Computed values

We ran LDA on r²SCAN+rVV10 geometries on a free-standing (010) film of 6 cation layers cut from non-polar orthorhombic (Pbcn) HfO2 (indexed on a 4.9 × 5.7 × 5.2 Å cell, with 2 H2O taken up on each face per 25 Å² cell) (remark: not checked against measurements; it may have no barrier to the lower form; only metastable) and found that its relative energy ΔE taking the bulk m-phase (P21/c) and isolated H2O at 0 K as zero is 50.5 meV per cation.